Computed values

Crystal  Space group  System  Method  Mean electron effective mass [electron masses]
Zr2PbBaO6  Pmm2, orthorhombic  +1.5% biaxial strain in the (100) plane  r²SCAN  0.70